C9H20Cl2O4Ti (P-1); r2SCAN+rVV10; ΔHf -0.57 eV atom⁻¹
Mg₄Rh₂GaAl (No. 187); r2SCAN; ΔHf -0.50 eV atom⁻¹
Li₃MgRh₂O₆ (No. 12); r2SCAN; ΔHf -1.78 eV atom⁻¹
Zr₅MoRu₄ (No. 123); r2SCAN; ΔHf -0.56 eV atom⁻¹